Calculated properties

HISS run on InAu2AsS4 (P1), at 2 GPa finished: theoretical energy band gap = 1.46 eV
evGW0@r2SCAN run on orthorhombic BaTiO₃ (barium titanium oxide) (C222₁, #20) finished: theoretical energy band gap = 4.08 eV [lab value: BaTiO3 (tetragonal, P4mm): band gap = 3.3 eV]
N12-SX run on triclinic Hf₂SnSTeSe₄ (P1, #1) finished: theoretical energy band gap = 0.00 eV
HSE12s run on CsCl-type calcia finished: theoretical energy band gap = 4.86 eV [lab value: CaO (Fm-3m): band gap = 7.03 eV]
DFT-HSE06 run on GaAl3N3P (Amm2), at 6 GPa finished: theoretical energy band gap = 0.37 eV
r2SCAN+D3(BJ)-ATM run on tetragonal TiGeO₄ (I4₁/a, #88) finished: theoretical energy band gap = 3.08 eV
TASK run on orthorhombic Al₄PAsSb₂ (Amm2, #38) finished: theoretical energy band gap = 1.59 eV
DFT-HSE06 run on tetragonal Zn₂SnGeN₄ (I4̄, #82), uniaxially strained by -0.5% along [001] finished: theoretical energy band gap = 2.04 eV
HISS run on tetragonal Co₂HfSi₂ (I4/mmm, #139), [100], [001] shear strain component = +3.6% finished: theoretical energy band gap = 0.00 eV
HSE12s run on tetragonal AgCu₂GaS₄ (I4̄2m, #121) finished: theoretical energy band gap = 0.00 eV
DFT-PBEsol run on orthorhombic La₂CuAl (Pmm2, #25) finished: theoretical energy band gap = 0.00 eV
DFT-HSE06 run on orthorhombic Ca₂GeP₂ (Cmc2₁, #36) finished: theoretical energy band gap = 0.65 eV
GW (G₀W₀@r2SCAN) run on In2Al2As3P (Pmm2) finished: theoretical energy band gap = 1.79 eV
SCAN run on SrAuBi (P63/mmc) finished: theoretical energy band gap = 0.00 eV
PBEsol+DMFT run on PbRuTeO6 (P312), at 5 GPa finished: theoretical energy band gap = 0.37 eV
r2SCAN+D3(BJ) run on trigonal W₃SnS₇Se (P3m1, #156) finished: theoretical energy band gap = 0.00 eV
DFT-PBEsol run on hexagonal Pd₂Si₃ (P6₃/mmc, #194), +2.4% [0001] uniaxial strain, lateral dimensions fixed finished: theoretical energy band gap = 0.00 eV
r2SCAN+rVV10 run on Ge2STe (Pmn21) finished: theoretical energy band gap = 0.58 eV
DFT-r2SCAN run on orthorhombic MoCo₂B₄ (Immm, #71) finished: theoretical energy band gap = 0.00 eV
DFT-HSE06 run on HfWVN3 (Imm2) finished: theoretical energy band gap = 0.00 eV
BLYP run on SrZnHgAl2 (Cmcm) finished: theoretical energy band gap = 0.00 eV
DFT-r2SCAN run on tetragonal NbPd₂Al (P4/mmm, #123), under 6 GPa pressure finished: theoretical energy band gap = 0.00 eV
DFT-HSE06 run on tetragonal Ti₃NbMoGe₃ (P4mm, #99) finished: theoretical energy band gap = 0.00 eV
DFT-HSE06 run on tetragonal BeHg₂Zn₂Se₅ (I4̄m2, #119), +2.4% [100] uniaxial strain, lateral dimensions fixed finished: theoretical energy band gap = 1.22 eV